ωB97M-V//r2SCAN+rVV10 run on a-HfO₂ (6.7 OH/nm²), reaction C6H6O3P* + H* → C6H6 + HO3P* at a full inhibitor layer of phenylphosphonic acid (bound by PhPO3H2 + OH* → PC6H5O3* + H* + H2O; 3.3 per nm²), in-plane cell area 1.19 nm² (remark: r2SCAN+rVV10 missed its lab check on layers' densities and losses; one patch of a glass that a learned potential made; other bonds change too) finished: reaction energy with products adsorbed = 2.15 eV, reaction energy to the separated products = 2.84 eV, reaction energy for desorption of the gaseous product = 0.69 eV
optB88-vdW//r2SCAN+rVV10 run on clean TiN(100) surface, reaction Mo(cht)(CO)3 → Mo(cht)(CO)2* + CO* (and then CO leaves to the gas; Mo(cht)(CO)3 = tricarbonyl(cycloheptatriene)molybdenum) at a full inhibitor layer of pyridine (bound by pyridine → C5H4N* + ½ H2; 4.5 per nm²), less one molecule per cell,, in-plane cell area 1.78 nm² (remark: not checked against measurements) finished: ΔE_rxn (separated reactants → adsorbed products) = 0.74 eV, reaction energy to the fully separated products, referenced to the separated reactants = 0.56 eV